At the SOGGA level, a germanium atom occupying an arsenic lattice site (GeAs) (next to 2 Al and 2 Ga) in tetragonal ordered Ga0.75Al0.25As (space group P-4m2) (1 of 16 replaced) (remark: doubtful) shows a substitution energy of 1.3 eV.
According to GGA-PBEsol, Ag substituting for Ni in NiAl3 (space group Pnma) (1 in 8) (remark: doubtful) has a substitution energy of 2.0 eV.
According to GGA-PBEsol, an arsenic atom occupying a tellurium lattice site (AsTe) in orthorhombic MgTe (space group Imm2) (+0.5% biaxial strain in the (110) plane, 1/16 doping) has a substitution energy of 2.1 eV.
According to optB88-vdW, an iridium atom occupying a vanadium lattice site (Ir_V) in trigonal CV2 (space group P-3m1) (1 of 18 replaced) (remark: doubtful: it includes the strain energy of another functional's geometry) has a substitution energy of 0.8 eV.